Calculated properties

C on Si's site with added F near the interface of nitrided SiO2 on the polar faces of 4H-SiC, 0.7 Å into the 4H-SiC from interface 1, the Si face, (0001), of 4H-SiC against nitrided SiO2; HISS (remark: one site in one model; shallow levels aren't counted); most stable defect charge state at the valence-band edge of 4H-SiC 1 e; defect charge state with the Fermi level at the conduction band edge of 4H-SiC -1 e